Computed values

According to r²SCAN+rVV10, the hexagonal AuSn (10-10)/trigonal BaZnO2 (10-10) interface has a smallest cross-interface atomic separation of 2.02 Å and an interfacial dipole shift of 1.60 eV.

According to r²SCAN+rVV10, I4/mmm TaNi2(110) on I4/mmm BaO2(001) has a smallest cross-interface atomic separation of 1.77 Å and an interfacial dipole shift of 0.21 eV.